DFT results

Q: What does ωB97M-V//ωB97X-D3(BJ) give for the gas-phase dissociative electron attachment e⁻ + SbEt2 → SbEt⁻ + C2H5 (remark: not checked against measurements)?
A: The thermochemical threshold at 0 K is 1.07 eV.